Compound; System; Functional; Remark; Quadrupole coupling C_Q of ¹⁷O [MHz]; Field-gradient asymmetry η
non-crystalline In-Zn oxide of metal composition In:Zn = 1:2; "O atom (bonded to 1 In and 3 Zn; 2.65 Å from the defect) at an O vacancy (charge +2; the missing O was bonded to 1 In and 3 Zn; nearest metals Zn at 2.0 Å, Zn at 2.1 Å, Zn at 2.5 Å, In at 2.8 Å and In at 2.9 Å)"; r2SCAN; "such values missed their lab check; a learned potential made the glass; includes a lasting rearrangement of the glass"; 4.02; 0.44